Ta3Nb3Au (space group P-1, triclinic) | DFT (r2SCAN) | formation enthalpy: -0.04 eV per atom
Sr3Ca12Y (space group P4/mmm, tetragonal) | DFT (r2SCAN) | formation enthalpy: 0.04 eV per atom
Mg4PdAu5 (space group P4/mmm) | DFT (r2SCAN) | formation enthalpy: -0.53 eV per atom
Ba2AgAu3Ga4 (space group P-4m2) | DFT (r2SCAN) | formation enthalpy: -0.56 eV per atom
Tl2MnAcCl8 (space group P-1, triclinic) | r2SCAN+U+rVV10 | formation enthalpy: -1.70 eV per atom
Ba(O2)F3 (space group P-1, triclinic) | r2SCAN+rVV10 | formation enthalpy: -2.10 eV per atom
ScRhPdAl (space group F-43m, cubic) | DFT (r2SCAN) | formation enthalpy: -1.02 eV per atom
Zn3SiAs4 (space group Pmn2_1, orthorhombic) | DFT (r2SCAN) | formation enthalpy: -0.14 eV per atom